Calculated properties

Within TASK, vacant N site near the boundary between non-crystalline Al2O3 and non-crystalline Si3N4 (3.1 Å deep in the a-Si3N4 layer measured from interface 2, bonded to 3 Si) (remark: one site in one model; not converged with the cell's size; the same calculation in HSE06 missed its lab check) is found to have a +1/-1 trap level above the valence band edge of amorphous Si3N4 of 2.44 eV.
Within DFT (r2SCAN), an N vacancy near the interface of SiO2 on Si3N4 (model 2) (6.3 Å deep in the a-Si3N4 layer measured from interface 2, bonded to 3 Si) (remark: one site in one model; a metastable level in HSE06; the glass itself may hold the carrier; the defect moves or rebonds away from this site; not converged with the cell's size; the same calculation in HSE06 missed its lab check) is found to have a -1/-2 trap level above the valence band edge of amorphous Si3N4 of 3.34 eV and a -2/-3 trap level above the valence band edge of amorphous Si3N4 of 3.42 eV.
Within hybrid DFT (HSE06), V_N near the Si3N4/Si(111) interface (3.2 Å deep in the a-Si3N4 layer measured from interface 1, bonded to 3 Si) (remark: one site in one model; this method missed its lab check) is found to have a 0/-1 trap level above the valence band edge of amorphous Si3N4 of 2.38 eV and a conduction band minimum of amorphous Si3N4 minus the (0/-1) charge transition level of 2.07 eV.